At the rigid-ion Morse (force field) level, tetragonal BaTiO3 [P4mm] (+2.4% uniaxial strain along [110]) (remark: doubtful) shows a strain energy per atom of 5.032 meV/atom and a uniaxial stress (+ tensile, − compressive) of 5.160 GPa.
According to DFT-PBE, Ca3Cu2O4Cl2 [I4/mmm] (-0.5% biaxial strain in the (001) plane) has a strain energy per atom of 0.534 meV/atom and an average in-plane stress (tensile positive) of -1.166 GPa.
At the GFN1-xTB (tight binding) level, SnGe9Si2 [P3m1, #156] (-1.2% biaxial strain parallel to (0001)) shows a strain energy per atom of 2.044 meV/atom and an average in-plane stress (tensile positive) of -1.102 GPa.
According to DFT-PBE, CdHgTe2 [P3m1, #156] (strained +3.6% in shear between [11-20] and [1-100]) has a strain energy per atom of 1.619 meV/atom and a shear stress τ of 0.416 GPa.
At the DFT-PBE level, a sheet of bismuthyl iodide (+2% uniaxial strain along the shortest lattice vector) shows a strain energy per atom of 2.438 meV/atom and a uniaxial stress (tension positive) of 1.405 N/m.
According to SevenNet-0 (machine-learned potential), alpha-Al2O3 [R-3c] (-1.2% biaxial strain in the (0001) plane) has a strain energy per atom of 4.294 meV/atom and an average in-plane stress (tensile positive) of -6.659 GPa.
According to DFT-PBE, Ga2ScN3 [P63mc] (+1.6% uniaxial strain along [11-20]) has a strain energy per atom of 2.089 meV/atom and a uniaxial stress (+ tensile, − compressive) of 3.243 GPa.
At the optB88-vdW level, Ge2BiSb3Te8 [R3m, #160] (+1.5% biaxial strain parallel to (0001)) shows a strain energy per atom of 2.956 meV/atom and an average in-plane stress (tensile positive) of 0.933 GPa.
According to DFT-PBEsol, a sheet of LiBiBr4 (-0.5% biaxial strain in its plane) has a strain energy per atom of 0.210 meV/atom and a mean in-plane stress (σxx + σyy)/2 (negative in compression) of -0.131 N/m.
At the MEAM (force field) level, Fe4Ni3 [Immm, #71] (ε_biax = -3.6% in the (001) plane, all other strains zero) shows a strain energy per atom of 45.06 meV/atom and an average in-plane stress (tensile positive) of -19.05 GPa.
At the DFT-r2SCAN level, Tl2TaNbO6 [P4/mmm, #123] (+3% uniaxial strain parallel to [110]) (remark: doubtful: it includes the strain energy of another functional's geometry) shows a strain energy per atom of 4.805 meV/atom.
According to DFT-PBEsol, marcasite-type osmium diphosphide [Pnnm, #58] (+1% uniaxial strain parallel to [100]) has a strain energy per atom of 1.572 meV/atom and a uniaxial stress (+ tensile, − compressive) of 3.497 GPa.